DFT results

HISS+SOC run on LaSc₂Al₂ in P4/mbm, (100) facet, 12.8 Å thick layer finished: WF = 4.04 eV